Calculated properties

## WV5N3 (P3m1)
HSE06 hybrid DFT results
calculated band-gap energy: 0.0 eV

## WMoAgAl9 (P312)
r2SCAN meta-GGA results
calculated band-gap energy: 0.0 eV

## HfSc2Mg (P4/mmm)
r2SCAN meta-GGA results
ρph(300 K) in the ab plane: 44.05 uOhm cm
phonon-limited electrical resistivity ρc at 300 K: 118.6 uOhm cm
EPC constant λ: 0.533
electronic MFP λe (T = 300 K): 5.629 nm

## Al3Co2Mn (Cmmm)
PBEsol+DMFT results
remark: not the ground state
max. long-lived d moment (PM state): 1.994 Bohr magnetons
maximum equal-time d-shell moment: 2.609 Bohr magnetons
quasiparticle mass enhancement: 2.981